First-principles data

InGaZnO4 (amorphous, low density, 5.53 g/cm³), Ga atom (bonded to 4 O at 1.82 to 1.87 Å), pristine, quenched model 5 / r²SCAN (remark: such values missed their lab check; a learned potential made the glass) / quadrupole coupling C_Q of ⁷¹Ga 17.9 MHz / field-gradient asymmetry η 0.78